First-principles data

Calculations on gaseous Ga2(C5H10N)2H4 in the saturated vapor over solid Ga2(C5H10N)2H4 (C5H10N has SMILES C1CC[N-]CC1) (molecular crystal, space group P21/c, 2 formula units per primitive cell) with PBE0-D4//rev-vdW-DF2 (remark: the same calculation in rev-vdW-DF2 missed its lab check on differences between like compounds; melting and decomposition are ignored; this method overstates metal-organics' vapor pressures, on average over tenfold) yield a mole fraction (at the temperature where the vapor pressure is 1 Torr) of 1. With r2SCAN+rVV10//rev-vdW-DF2, we obtain for gaseous Al2(C2H6NO)2(Et)4 in the saturated vapor over solid Al2(C2H6NO)2(Et)4 (C2H6NO has SMILES NCC[O-]) (molecular crystal, space group P21/c, 2 formula units per primitive cell) (remark: the same calculation in rev-vdW-DF2 missed its lab check on differences between like compounds; melting and decomposition are ignored) a mole fraction (at the temperature where the vapor pressure is 1 Torr) of 0.95. With r2SCAN+rVV10//rev-vdW-DF2, we obtain for gaseous Al2(OtBu)6 in the saturated vapor over solid Al2(OtBu)6 (molecular crystal, space group P-1, 1 formula unit per primitive cell, hypothetical packing copied from the In analogue, an ordered model of a disordered crystal) (remark: the same calculation in rev-vdW-DF2 missed its lab check on differences between like compounds; melting and decomposition are ignored) a mole fraction (at the temperature where the vapor pressure is 1 Torr) of 1. With r2SCAN+rVV10//rev-vdW-DF2, we obtain for gaseous GaC8ClH19N in the saturated vapor over solid Ga2(NEt2)2(tBu)2Cl2 (molecular crystal, space group P-1, 1 formula unit per primitive cell) (remark: the same calculation in rev-vdW-DF2 missed its lab check on differences between like compounds; melting and decomposition are ignored; a very soft mode may overstate the entropy and pressure) a mole fraction (at the temperature where the vapor pressure is 1 Torr) of 0.0015. Calculations on gaseous GaC12H27O3 in the saturated vapor over solid Ga2(OtBu)6 (molecular crystal, space group P-1, 1 formula unit per primitive cell, hypothetical packing copied from the In analogue, an ordered model of a disordered crystal) with r2SCAN+rVV10//rev-vdW-DF2 (remark: the same calculation in rev-vdW-DF2 missed its lab check on differences between like compounds; melting and decomposition are ignored) yield a mole fraction (at the temperature where the vapor pressure is 1 Torr) of 4e-05. With r2SCAN+rVV10//rev-vdW-DF2, we obtain for gaseous Nb2Cl10 in the saturated vapor over solid Nb2Cl10 (molecular crystal, space group C2/m, 3 formula units per primitive cell) (remark: the same calculation in rev-vdW-DF2 missed its lab check on differences between like compounds; melting and decomposition are ignored) a mole fraction (at the temperature where the vapor pressure is 1 Torr) of 8.6e-05. With rev-vdW-DF2, we obtain for gaseous ZrC20H40O5 in the saturated vapor over solid Zr2(thd)2(OiPr)6 (molecular crystal, space group P-1, 1 formula unit per primitive cell, an ordered model of a disordered crystal) (remark: this method missed its lab check on differences between like compounds; melting and decomposition are ignored; this method overstates metal-organics' vapor pressures, on average over tenfold; a very soft mode may overstate the entropy and pressure; this functional's sublimation energies depend on the pseudopotentials) a mole fraction (at the temperature where the vapor pressure is 1 Torr) of 0.91. Calculations on gaseous CuC9H20N3 in the saturated vapor over solid Cu2(iPr-guan)2 (molecular crystal, space group C2221, 2 formula units per primitive cell) with r2SCAN-D4//rev-vdW-DF2 (remark: the same calculation in rev-vdW-DF2 missed its lab check on differences between like compounds; melting and decomposition are ignored; this method overstates metal-organics' vapor pressures, on average over tenfold) yield a mole fraction (at the temperature where the vapor pressure is 1 Torr) of 1.5e-24. Calculations on gaseous Zr2F8 in the saturated vapor over solid ZrF4 (framework structure, space group P42/m, 8 formula units per primitive cell) with r2SCAN-D4//rev-vdW-DF2 (remark: the same calculation in rev-vdW-DF2 missed its lab check on differences between like compounds; melting and decomposition are ignored) yield a mole fraction (at the temperature where the vapor pressure is 1 Torr) of 0.00057. Calculations on gaseous Cu2(iPr-amd)2 in the saturated vapor over solid Cu2(iPr-amd)2 (molecular crystal, space group C2/c, 4 formula units per primitive cell) with PBE0-D4//rev-vdW-DF2 (remark: the same calculation in rev-vdW-DF2 missed its lab check on differences between like compounds; melting and decomposition are ignored; this method overstates metal-organics' vapor pressures, on average over tenfold; a very soft mode may overstate the entropy and pressure) yield a mole fraction (at the temperature where the vapor pressure is 1 Torr) of 1. With rev-vdW-DF2, we obtain for gaseous GaC3Cl2H9OSi in the saturated vapor over solid Ga2(OSiMe3)2Cl4 (molecular crystal, space group P21/c, 2 formula units per primitive cell, hypothetical packing copied from the Al analogue) (remark: this method missed its lab check on differences between like compounds; melting and decomposition are ignored; this method overstates metal-organics' vapor pressures, on average over tenfold; this functional's sublimation energies depend on the pseudopotentials) a mole fraction (at the temperature where the vapor pressure is 1 Torr) of 2.1e-09. With rev-vdW-DF2, we obtain for gaseous Mo2(O2CCF3)4 in the saturated vapor over solid Mo2(O2CCF3)4 (molecular crystal, space group P-1, 1 formula unit per primitive cell) (remark: this method missed its lab check on differences between like compounds; melting and decomposition are ignored; this method overstates metal-organics' vapor pressures, on average over tenfold; a very soft mode may overstate the entropy and pressure; this functional's sublimation energies depend on the pseudopotentials) a mole fraction (at the temperature where the vapor pressure is 1 Torr) of 1. Calculations on gaseous Zn2(C10H24N3O)2(Et)2 in the saturated vapor over solid Zn2(C10H24N3O)2(Et)2 (C10H24N3O has SMILES CN(C)CC([O-])(CN(C)C)CN(C)C) (molecular crystal, space group P-1, 1 formula unit per primitive cell) with PBE0-D4//rev-vdW-DF2 (remark: the same calculation in rev-vdW-DF2 missed its lab check on differences between like compounds; melting and decomposition are ignored; this method overstates metal-organics' vapor pressures, on average over tenfold) yield a mole fraction (at the temperature where the vapor pressure is 1 Torr) of 0.22. With PBE0-D4//rev-vdW-DF2, we obtain for gaseous GaC6H16NO in the saturated vapor over solid Ga2(dmae)2(Me)4 (molecular crystal, space group Pna21, hypothetical packing copied from the In analogue) (remark: the same calculation in rev-vdW-DF2 missed its lab check on differences between like compounds; melting and decomposition are ignored; this method overstates metal-organics' vapor pressures, on average over tenfold) a mole fraction (at the temperature where the vapor pressure is 1 Torr) of 0.027. Calculations on gaseous AlC8H18NO in the saturated vapor over solid Al2(C6H12NO)2(Me)4 (C6H12NO has SMILES CC([O-])=NC(C)(C)C) (molecular crystal, space group C2) with r2SCAN+rVV10//rev-vdW-DF2 (remark: the same calculation in rev-vdW-DF2 missed its lab check on differences between like compounds; melting and decomposition are ignored) yield a mole fraction (at the temperature where the vapor pressure is 1 Torr) of 0.99. Calculations on gaseous Hf2(NMe2)8 in the saturated vapor over solid Hf2(NMe2)8 (molecular crystal, space group C2/c, 2 formula units per primitive cell) with r2SCAN+rVV10//rev-vdW-DF2 (remark: the same calculation in rev-vdW-DF2 missed its lab check on differences between like compounds; melting and decomposition are ignored; a very soft mode may overstate the entropy and pressure) yield a mole fraction (at the temperature where the vapor pressure is 1 Torr) of 2.3e-10. With r2SCAN+rVV10//rev-vdW-DF2, we obtain for gaseous Al3(NMe2)3H6 in the saturated vapor over solid Al3(NMe2)3H6 (molecular crystal, space group P21/c, 4 formula units per primitive cell) (remark: the same calculation in rev-vdW-DF2 missed its lab check on differences between like compounds; melting and decomposition are ignored) a mole fraction (at the temperature where the vapor pressure is 1 Torr) of 1. With r2SCAN-D4//rev-vdW-DF2, we obtain for gaseous Al2(C7H13N2)2(Me)4 in the saturated vapor over solid Al2(C7H13N2)2(Me)4 (C7H13N2 has SMILES CC(C)[N-]C1=NCCC1) (molecular crystal, space group P21/c, 2 formula units per primitive cell) (remark: the same calculation in rev-vdW-DF2 missed its lab check on differences between like compounds; melting and decomposition are ignored; this method overstates metal-organics' vapor pressures, on average over tenfold) a mole fraction (at the temperature where the vapor pressure is 1 Torr) of 0.0067. Calculations on gaseous ZnC10H20N2S4 in the saturated vapor over solid Zn2(S2CNEt2)4 (molecular crystal, space group P21/c, 2 formula units per primitive cell) with r2SCAN+rVV10//rev-vdW-DF2 (remark: the same calculation in rev-vdW-DF2 missed its lab check on differences between like compounds; melting and decomposition are ignored) yield a mole fraction (at the temperature where the vapor pressure is 1 Torr) of 1. With r2SCAN-D4//rev-vdW-DF2, we obtain for gaseous Al2Br6 in the saturated vapor over solid Al2Br6 (molecular crystal, space group P21/c, 2 formula units per primitive cell) (remark: the same calculation in rev-vdW-DF2 missed its lab check on differences between like compounds; melting and decomposition are ignored; a very soft mode may overstate the entropy and pressure) a mole fraction (at the temperature where the vapor pressure is 1 Torr) of 1. With PBE0-D4//rev-vdW-DF2, we obtain for gaseous Ru3(CO)12 in the saturated vapor over solid Ru3(CO)12 (molecular crystal, space group P21/c, 4 formula units per primitive cell) (remark: the same calculation in rev-vdW-DF2 missed its lab check on differences between like compounds; melting and decomposition are ignored; this method overstates metal-organics' vapor pressures, on average over tenfold) a mole fraction (at the temperature where the vapor pressure is 1 Torr) of 1. With r2SCAN-D4//rev-vdW-DF2, we obtain for gaseous Bi2I6 in the saturated vapor over solid BiI3 (layered structure, space group R-3, 2 formula units per primitive cell) (remark: the same calculation in rev-vdW-DF2 missed its lab check on differences between like compounds; melting and decomposition are ignored) a mole fraction (at the temperature where the vapor pressure is 1 Torr) of 1.2e-05. Calculations on gaseous Mg2(dmamp)2(acac)2 in the saturated vapor over solid Mg2(dmamp)2(acac)2 (molecular crystal, space group P-1, 1 formula unit per primitive cell) with PBE0-D4//rev-vdW-DF2 (remark: the same calculation in rev-vdW-DF2 missed its lab check on differences between like compounds; melting and decomposition are ignored; this method overstates metal-organics' vapor pressures, on average over tenfold) yield a mole fraction (at the temperature where the vapor pressure is 1 Torr) of 1. With PBE0-D4//rev-vdW-DF2, we obtain for gaseous NbBr5 in the saturated vapor over solid Nb2Br10 (molecular crystal, space group P-1, 1 formula unit per primitive cell) (remark: the same calculation in rev-vdW-DF2 missed its lab check on differences between like compounds; melting and decomposition are ignored) a mole fraction (at the temperature where the vapor pressure is 1 Torr) of 1. With r2SCAN+rVV10//rev-vdW-DF2, we obtain for gaseous Os2(C5HF6N2)2(CO)6 in the saturated vapor over solid Os2(C5HF6N2)2(CO)6 (C5HF6N2 has SMILES FC(F)(F)c1cc(C(F)(F)F)[n-]n1) (molecular crystal, space group P-421m, 2 formula units per primitive cell) (remark: the same calculation in rev-vdW-DF2 missed its lab check on differences between like compounds; melting and decomposition are ignored) a mole fraction (at the temperature where the vapor pressure is 1 Torr) of 1. Calculations on gaseous Mo2Cl10 in the saturated vapor over solid Mo2Cl10 (molecular crystal, space group Pnma, 4 formula units per primitive cell) with rev-vdW-DF2 (remark: this method missed its lab check on differences between like compounds; melting and decomposition are ignored; the crystal's vibrations may need more k-points; the crystal's electronic state is unsure; this functional's sublimation energies depend on the pseudopotentials) yield a mole fraction (at the temperature where the vapor pressure is 1 Torr) of 1.9e-05. With r2SCAN-D4//rev-vdW-DF2, we obtain for gaseous Ga2(C2H7N2)2H4 in the saturated vapor over solid Ga2(C2H7N2)2H4 (C2H7N2 has SMILES CN(C)[NH-]) (molecular crystal, space group Cc, 2 formula units per primitive cell) (remark: the same calculation in rev-vdW-DF2 missed its lab check on differences between like compounds; melting and decomposition are ignored; this method overstates metal-organics' vapor pressures, on average over tenfold) a mole fraction (at the temperature where the vapor pressure is 1 Torr) of 1. With rev-vdW-DF2, we obtain for gaseous GaI3 in the saturated vapor over solid Ga2I6 (molecular crystal, space group P21/c, 2 formula units per primitive cell) (remark: this method missed its lab check on differences between like compounds; melting and decomposition are ignored; this functional's sublimation energies depend on the pseudopotentials) a mole fraction (at the temperature where the vapor pressure is 1 Torr) of 0.98. With r2SCAN+rVV10//rev-vdW-DF2, we obtain for gaseous W2Cl8O2 in the saturated vapor over solid WOCl4 (chain structure, space group I4, 1 formula unit per primitive cell) (remark: the same calculation in rev-vdW-DF2 missed its lab check on differences between like compounds; melting and decomposition are ignored) a mole fraction (at the temperature where the vapor pressure is 1 Torr) of 1.6e-05. Calculations on gaseous GaCl2H in the saturated vapor over solid Ga2Cl4H2 (molecular crystal, space group C2/c, 2 formula units per primitive cell) with rev-vdW-DF2 (remark: this method missed its lab check on differences between like compounds; melting and decomposition are ignored; a very soft mode may overstate the entropy and pressure; this functional's sublimation energies depend on the pseudopotentials) yield a mole fraction (at the temperature where the vapor pressure is 1 Torr) of 0.0037. Calculations on gaseous In2(C6H12NO)2(Me)4 in the saturated vapor over solid In2(C6H12NO)2(Me)4 (C6H12NO has SMILES CC([O-])=NC(C)(C)C) (molecular crystal, space group P-1, hypothetical packing copied from the Al analogue) with r2SCAN-D4//rev-vdW-DF2 (remark: the same calculation in rev-vdW-DF2 missed its lab check on differences between like compounds; melting and decomposition are ignored; this method overstates metal-organics' vapor pressures, on average over tenfold) yield a mole fraction (at the temperature where the vapor pressure is 1 Torr) of 0.83. With rev-vdW-DF2, we obtain for gaseous Al2(C7H10F6NO2)2(Me)4 in the saturated vapor over solid Al2(C7H10F6NO2)2(Me)4 (C7H10F6NO2 has SMILES COCCNCC([O-])(C(F)(F)F)C(F)(F)F) (molecular crystal, space group P21/c, 2 formula units per primitive cell, hypothetical packing copied from the In analogue) (remark: this method missed its lab check on differences between like compounds; melting and decomposition are ignored; this method overstates metal-organics' vapor pressures, on average over tenfold; this functional's sublimation energies depend on the pseudopotentials) a mole fraction (at the temperature where the vapor pressure is 1 Torr) of 3.2e-09.